DFT results

crystal & space group & system & functional & remark & calculated band-gap energy [eV] & expt. \\
\hline
cubic TiS2 & - & +4.5% shear, axes [110] and [001] & DFT (LDA) & - & 0.00 & unstrained TiS2 (CdI2 type, P-3m1): band gap = 0.3 eV (single crystal) \\
MgPbSSe & R3m, no. 160 & - & HLE17 & - & 1.59 & - \\
Y2AlN & C2/m, no. 12 & - & DFT (PBEsol) & - & 0.00 & - \\
Mo3WO12 & Cm, no. 8 & under 4 GPa & DD-r²SCANH & - & 2.80 & - \\
SnAs3 & Pmm2, no. 25 & - & vdW-DF3-opt2 & - & 0.00 & - \\
BaSrTiTe4 & P21/m, no. 11 & - & evGW0@r²SCAN & - & 2.50 & - \\
Ti4Zn & I4/mmm, no. 139 & under biaxial strain of +1.2% in the (100) plane & HSEsol & - & 0.00 & - \\
CaMgAu2 & P4/mmm, no. 123 & +1.2% shear, axes [100] and [001] & DFT (LDA) & - & 0.00 & - \\
Sc3In3AlGaN8 & P2/m, no. 10 & - & DFT (r2SCAN) & - & 1.87 & - \\
CsRbTe2 & Pmc21, no. 26 & under biaxial strain of +1% in the (001) plane & vdW-DF-cx & - & 1.02 & - \\
NaAlSiSe4 & I-4, no. 82 & at the lattice parameters of AgAlSiSe4 & hybrid DFT (HSE06) & - & 3.60 & - \\
MgSe2 & R-3m, no. 166 & under biaxial strain of +2.4% in the (0001) plane & AM05 & - & 0.00 & - \\
BaCuGaSn2 & I4mm, no. 107 & - & HISS & - & 0.00 & - \\
Sr2CdO3 & P-3m1, no. 164 & - & EV93 & - & 2.61 & - \\
BaCaAlAu2 & I-4m2 & - & LDA+SOC & - & 0.00 & - \\
ScZnCoGa & F-43m, no. 216 & - & PBEsol+SOC & - & 0.00 & - \\
Ge3P4 & P31c, no. 159 & - & DD-r²SCANH & - & 1.13 & - \\
Al6PAs2Sb3 & P3m1 & -1.5% biaxial strain in the (0001) plane & revTPSS & - & 0.54 & - \\
Mg2LaAg & F-43m, no. 216 & - & DFT (PBEsol) & - & 0.00 & - \\
Al5N2As3 & I-4m2, no. 119 & - & PBEsol0 & - & 2.54 & - \\
Rb2InScS4 & P2/m, no. 10 & at the lattice parameters of Rb2YScS4 & hybrid DFT (HSE06) & - & 2.39 & - \\
ZnCd3S4 & I-42m & - & DFT (PBEsol) & - & 1.19 & - \\
Fe2Al3 & P-3m1 & - & DFT (r2SCAN) & not the ground state & 0.00 & - \\
CaAl3Zn & I4mm, no. 107 & - & hybrid DFT (HSE06) & - & 0.00 & - \\
LaZn4 & I4/mmm, no. 139 & at the lattice parameters of LaAu4 & DFT (PBEsol) & - & 0.00 & - \\
Zn4Te3Se & P-43m, no. 215 & - & hybrid DFT (HSE06) & - & 2.03 & - \\
Ga3Al2AsSb4 & Imm2, no. 44 & [010] axis strained uniaxially by -0.75% & GW (G₀W₀@HSE06) & - & 1.26 & - \\
NiGaSn & F-43m, no. 216 & - & HSE03 & - & 0.00 & - \\
KBiF4 & P4/mmm, no. 123 & - & DD-PBE0 & - & 6.60 & - \\
NaLiSc2Se4 & I-4 & - & hybrid DFT (HSE06) & - & 3.39 & - \\
NaSe & C2/m & - & hybrid DFT (HSE06) & - & 1.71 & - \\
AgCuSn & P-6m2, no. 187 & at the lattice parameters of AgCuGa & r²SCAN+D3(BJ) & - & 0.00 & - \\